First-principles data

tetragonal ZrVNiSi2 [I-4m2, #119] by SevenNet-0 (machine-learned potential) => ΔHf -0.7 eV per atom
α-cristobalite-like carbon dioxide by PW91 => ΔHf -0.9 eV per atom
tetragonal InAlO3 [I4/mcm, #140] by DFT (PBE) (remark: doubtful: it includes the strain energy of another functional's geometry) => ΔHf -2.0 eV per atom
tetragonal Ti3C2F [P-4m2, #115] by DFT (PBE) => ΔHf -0.9 eV per atom
trigonal MgHg3Zn2Te6 [P3m1, #156] by DFT (PBEsol) => ΔHf -0.3 eV per atom
InGaSe2 [P-6m2] by vdW-DF-cx => ΔHf -0.5 eV per atom
trigonal V3S4Se2 [P-3m1, #164] by DFT-LDA (remark: doubtful: it includes the strain energy of another functional's geometry) => ΔHf -0.9 eV per atom
rhombohedral GeSb2Se4 [R3m, #160] by DFT-LDA (remark: doubtful: it includes the strain energy of another functional's geometry) => ΔHf -0.2 eV per atom
monoclinic In2Ga2N3As [Cm, #8] by DFT-LDA => ΔHf -0.2 eV per atom
Pt3PdSi4 [Pm] by DFT (PBE) => ΔHf -0.6 eV per atom
monoclinic MoNbS3Se [Pm, #6] by rVV10 => ΔHf -1.0 eV per atom
rhombohedral CuCoS2 [R-3m, #166] by DFT-LDA (remark: doubtful: it includes the strain energy of another functional's geometry) => ΔHf -0.4 eV per atom
rhombohedral Ba2BiTaO6 [R-3, #148] by DFT (PBE) => ΔHf -2.6 eV per atom
orthorhombic Sn3Ge5C2 [Imm2, #44] by MACE-MPA-0 (machine-learned potential) => ΔHf 0.5 eV per atom
cubic KMgLaTeO6 [F-43m, #216] by DFT-LDA (remark: doubtful: it includes the strain energy of another functional's geometry) => ΔHf -2.5 eV per atom
monoclinic InAl3O6 [Cm, #8] by DFT (PBE) (remark: doubtful: it includes the strain energy of another functional's geometry) => ΔHf -2.6 eV per atom
Ga2SeTe2 [R-3m] by PBE+D3(BJ) => ΔHf -0.2 eV per atom
orthorhombic CuZnAlSb2 [Pmmm, #47] by DFT-LDA (remark: doubtful: it includes the strain energy of another functional's geometry) => ΔHf 0.3 eV per atom
orthorhombic MgZn6O7 [Imm2, #44] by PBE+D3(BJ) (remark: doubtful: it includes the strain energy of another functional's geometry) => ΔHf -1.6 eV per atom
cubic Tb5Fe6Pb18 [F-43m, #216] by DFT (PBE) => ΔHf 0.0 eV per atom
trigonal PbSiC2 [P3m1, #156] by DFT (PBE) (remark: doubtful: it includes the strain energy of another functional's geometry) => ΔHf 0.9 eV per atom
trigonal SnSi7C8 [P3m1, #156] by PET-OMAD-S (machine-learned potential) => ΔHf -0.1 eV per atom
6H-SiC [P63mc], started as P63mc (form 1) by DFT (PBEsol) (remark: doubtful: it includes the strain energy of another functional's geometry) => ΔHf -0.3 eV per atom [measured: formation enthalpy -65.2 kJ/mol (6H, 298 K)]
CuPt-type copper gallium disulfide by revPBE+D3(BJ) => ΔHf -0.6 eV per atom